Simulation summary

According to r2SCAN+rVV10, the reaction La-O + H2 → La-H + H-O of one molecule with one La-O bond in vitreous LaAlO$_3$ (at one 2.64 Å bond picked as typical, with the attacked La bonded to 7 O, and the leaving O to 2 Al and 1 La at angles of 92° and 113° to the bond, before the molecule comes) (remark: a learned potential made the glass) has a Bader effective charge of the La being attacked of 2.14 e and an atoms-in-molecules (AIM) net charge of the leaving oxygen of -1.63 e.

At the DD-PBE0 on HSE06 geometries level, the La-Zr pair (LaHf–ZrHf) in monoclinic HfO$_2$ (P2$_1$/c) (charge +1, spin 1, about C1 symmetry, nucleus: O with 1 Zr at 2.09 Å, 2 Hf at 2.11 to 2.25 Å and 1 O at 2.29 Å, 2.29 Å from the atom with the most spin) shows an isotropic part of the ¹⁷O hyperfine tensor of -25.3 MHz, an anisotropic part b of the ¹⁷O hyperfine interaction (A∥ = a$_{iso}$ + 2b) of -34.8 MHz, a nuclear quadrupole coupling constant of ¹⁷O of -7.16 MHz and an integrated spin magnetization in the atom's Voronoi volume of 0.436 electrons.

According to r²SCAN, the Al-Ga pair (AlSi–GaSi) in Si-I (total magnetization (μB): 0 for q = 0, 1 for q = -1) (remark: such values missed their lab check) has an energy released on relaxing charge state 0 from the equilibrium geometry of charge state -1 to its own of 0.11 eV, a Huang–Rhys factor for lattice relaxation after the charge-state change -1 → 0, evaluated in charge state 0 of 5.3, a ħΩ (charge 0, 0/-1 configuration coordinate) of 20 meV, an energy released on relaxing charge state -1 from the equilibrium geometry of charge state 0 to its own of 0.17 eV, a Huang–Rhys factor for lattice relaxation after the charge-state change 0 → -1, evaluated in charge state -1 of 6.0 and a ħΩ (charge -1, 0/-1 configuration coordinate) of 28 meV.

According to HISS, hydrogen interstitial near the heterointerface of an amorphous Y$_2$O$_3$ film on amorphous SiO$_2$ (site in a-SiO$_2$ at 2.0 Å from interface no. 1, bound to 1 O in the +1 state and to 1 Si in the -1 state) (remark: one site in one model; includes a wider rearrangement of the stack; the H stays a proton, with its electrons on the stack's own atoms; not converged with the cell's size; the same calculation in HSE06 missed its lab check) has a U_eff (q = 0) of -3.61 eV.